Computed values

According to r2SCAN with HSE06 band edges, interstitial O in Ba1 Mo4 O16 P2 (space group I-42m) (remark: further charges may be stable) has a transition level above valence band (0/-1) of 1.83 eV, a transition level below conduction band (0/-1) of 1.38 eV, a transition level above valence band (-1/-2) of 2.93 eV and a transition level below conduction band (-1/-2) of 0.29 eV.

According to r²SCAN, a dilute Ta solute in Nb3Al2C (space group P4132) (remark: it replaces Nb; with a chemical potential of -0.46 eV for the replaced atom) has a heat of solution from its element of -0.41 eV.

According to r2SCAN with HSE06 band edges, Si replacing B in B6 O13 Zn4 (space group I-43m) has a unpaired electrons (charge +1) of 0.00, a unpaired electrons (charge 0) of 1 and a unpaired electrons (charge -1) of 0.00.

According to HSE, the La2 S2 Te1 (01-11) surface (space group P-3m1) (top layer S, then La, from the bulk band edges) has an electron affinity of 3.07 eV.

At the r2SCAN+rVV10 with HSE06 band edges level, a vacant Sn site in Ag2 Se3 Sn1 (space group Imm2) (under the most favorable growth conditions for the defect) shows a formation energy with Fermi level in mid gap of 1.47 eV.

At the r2SCAN with HSE06 band edges level, a Ga-on-Cu antisite in Cu1 Ga1 S1 Te1 (space group Cc) (under the most favorable growth conditions for the defect) (remark: further charges may be stable) shows a formation energy with Fermi level in mid gap of 1.50 eV.

At the r²SCAN level, Al on Si's site next to Zn on Si's site in diamond cubic Si (space group Fd-3m) shows a binding energy (positive if they attract) (Al_Si(-1) + Zn_Si(0) → Al_Si–Zn_Si(-1)) of 0.70 eV.

When Ni2Si (Pnma) is measured, the work function is 4.94 eV. According to r²SCAN, the hexagonal dinickel silicide (10-10) surface (top layer NiSi, then 2 Ni) has a work function of 4.84 eV.